First-principles data

self-standing CeO$_{2}$(111) film of 5 cationic layers derived from the bulk Fm-3m fluorite structure, under -2% biaxial strain, clean surfaces by r2SCAN+rVV10 (remark: not checked against measurements) → ⟨M–O⟩ bond length of 3-coordinated surface O atoms 2.32 Å, Bader partial charge averaged over surface oxygen atoms bridging 3 cations -1.19 e, ⟨M–O⟩ bond length of 4-coordinated surface O atoms 2.33 Å, Bader partial charge averaged over surface oxygen atoms bridging 4 cations -1.18 e
isolated slab with 8 metal-atom layers built from bulk ferroelectric Pca21 Hf$_{0.5}$Zr$_{0.5}$O$_{2}$ in the (110) orientation, polar axis along c, alternating Hf/Zr layers, 1 extra O per 37 Å² on each face, bound as peroxide by r2SCAN+rVV10 (remark: not checked against measurements) → ⟨M–O⟩ bond length of 3-coordinated surface O atoms 2.10 Å, Bader partial charge averaged over surface oxygen atoms bridging 3 cations -1.30 e, mean bond length of peroxide O bound to 1 cation (at the surface) 2.07 Å, mean Bader charge of peroxide O bound to 1 cation (at the surface) -0.62 e, average bond length of surface peroxide O bonded to 2 cations 2.26 Å, mean q$_{Bader}$ of peroxide O (2 cation neighbours, surface) -0.73 e